First-principles data

| compound | case | theory | remark | impurity segregation energy with respect to the substitutional position in bulk Mo (negative = attractive) [eV] |
|---|---|---|---|---|
| S at the Σ13 (431)[-111] STGB in bcc Mo | substitutional at the most open Mo site, one solute per 1.01 nm² | r2SCAN | this method missed its lab check; the solute relaxes over 1 Å off that site | -0.85 |